first intermediate in the aqueous cleavage of the Zr-N bond of Zr(OH)3-NHZr(OH)3 (a cluster model of the oxidised surface of a nitride of Zr) by HF2⁻, 3 further explicit waters, etchant at 1 mol/L, a path on which the metal first binds the new group; at this point: with the bond whole and a new group other than water on the metal
functional: B3LYP-D4/C-PCM
Zr-N distance (bond to the leaving group): 2.261 Å
Zr-F distance (new bond): 2.022 Å
angle between the new bond and the bond to the leaving group: 157 degrees

reactant complex of the gas-phase reaction Zr(N(CH3)2)4 + C6H5OH → Zr(OC6H5)(N(CH3)2)3 + HN(CH3)2, singlet; second reactant: a molecular model of a phenolic hydroxyl; surface modeled: an oxidised carbon mask, or a resist
functional: ωB97X-D3(BJ)
Zr-N distance (bond that the reaction breaks): 2.12 Å
Zr-N Mayer bond order (bond that the reaction breaks): 0.68
H-O distance (bond that the reaction breaks): 1.00 Å
H-O Mayer bond order (bond that the reaction breaks): 0.87
Zr-O distance (bond that the reaction forms): 3.48 Å
Zr-O Mayer bond order (bond that the reaction forms): 0.09